{"compound": "tetragonal ordered Ca2LaAl0.5In0.5O", "space_group": "I4/mmm", "method": "vdW-DF-C09", "electronic density of states near the Fermi level (within about 0.2 eV) [states/eV per atom]": 0.265}
{"compound": "cubic MgY2Ag intermetallic", "space_group": "Fm-3m", "method": "OFR2", "theoretical E_gap [eV]": 0.00}
{"compound": "rhombohedral ordered In0.5Ga0.5S0.75Se0.25", "space_group": "R3m", "method": "DFT (LDA)", "remark": "doubtful: it includes the strain energy of another functional's geometry", "ΔE_f [eV per atom]": -0.59}
{"compound": "Ti2TaNbCu8", "space_group": "C2/m", "method": "WC", "electronic density of states near the Fermi level (within about 0.4 eV) [states/eV per atom]": 0.454}
{"compound": "orthorhombic barium rhodium cobalt arsenide BaRhCoAs2", "space_group": "F222", "method": "DFT-PBEsol", "mean atomic volume [A^3/atom]": 19.7}
{"compound": "rhombohedral Ga3AlBP5", "space_group": "R3m", "method": "PET-MAD-S 1.6 (machine-learned potential)", "remark": "without LO-TO splitting", "highest phonon wavenumber at q = 0 (without LO–TO splitting) [1/cm]": 702}
{"compound": "trigonal Zr3SSe5", "space_group": "P3m1", "method": "PET-OMAD-S+D3(BJ) (machine-learned potential)", "remark": "without LO-TO splitting", "highest phonon wavenumber at q = 0 (without LO–TO splitting) [1/cm]": 326}
{"compound": "orthorhombic germanium(IV) oxide (GeO2)", "space_group": "Pbca", "system": "fixed TiO2 cell", "method": "DFT-r2SCAN", "average distance from each atom to its closest neighbor [Å]": 1.893, "average Ge-site bond length (6 nearest neighbors) [Å]": 1.947}